First-principles data

[r2SCAN meta-GGA] ErMo6S8 in R-3: density of states at the Fermi level = 0.37 per eV per atom
[r2SCAN meta-GGA] LaScNi4Ga2 in P-6m2: density of states at the Fermi level = 0.53 per eV per atom
[r2SCAN meta-GGA] La₈Ge₅S in I4̄: density of states at the Fermi level = 0.70 per eV per atom
[r2SCAN+rVV10] La₅PdTe₄ in I4/mmm: density of states at the Fermi level = 0.72 per eV per atom